## SnSi$_6$C$_3$ (R3m)
mBEEF results
density of states within about 0.2 eV of the Fermi level: 0.161 states/eV per atom

## Ti$_2$Mn$_4$Al$_3$ (P-3m1)
DFT-LDA results
density of states within about 0.2 eV of the Fermi level: 0.637 states/eV per atom
spin polarisation near the Fermi level: -80.11 %
largest spin moment on one atom: 1.319 μB
magnetocrystalline anisotropy (positive for an easy axis): 0.026 meV/atom
magnetocrystalline anisotropy per volume (positive for an easy axis): 0.323 MJ/m³
orbital moment of the most magnetic element: 0.037 μB

## PbZnSe$_2$ (P4/mmm)
HSE06 hybrid DFT results
density of states within about 0.2 eV of the Fermi level: 0.147 states/eV per atom

## YCu$_2$GeP (I4mm), lattice fixed to that of YRu$_2$GeP
vdW-DF2 results
remark: doubtful
density of states within about 0.2 eV of the Fermi level: 0.418 states/eV per atom

## NbWPtCu (Pmm2), under 16 GPa pressure
SCAN+rVV10 results
density of states within about 0.2 eV of the Fermi level: 0.599 states/eV per atom
mean Fermi velocity: 4.270 10⁵ m/s

## CaLa$_2$Zn$_6$ (P6/mmm), uniaxial strain ∥ [0001]: +1.5%
DFT-LDA results
density of states within about 0.2 eV of the Fermi level: 0.881 states/eV per atom

## TiSe$_2$ (P6$_3$mc)
DFT-LDA results
density of states within about 0.2 eV of the Fermi level: 0.359 states/eV per atom

## W$_2$B (I4/mcm), +3.6% shear, axes [001] and [100]
r2SCAN meta-GGA results
density of states within about 0.2 eV of the Fermi level: 0.517 states/eV per atom
energy relative to the unstrained cell: 8.292 meV/atom
shear stress: 6.015 GPa